With DFT-r2SCAN, we obtain for Zn grain-boundary diffusion in the (11-21)[1-100] symmetric tilt GB of HCP Ru (remark: this method missed its lab check) a migration barrier of the pair of substitutional Zn and a vacancy on Ru sites (along [1-100]) of 1.43 eV and a migration barrier of the pair of substitutional Zn and a vacancy on Ru sites (along [11-2-6]) of 1.43 eV.